DFT results

CaCu2O4 in I4_1/a, face: (1 0 1) | r2SCAN | minimum surface energy among terminations of the (101) plane 1.32 J m⁻²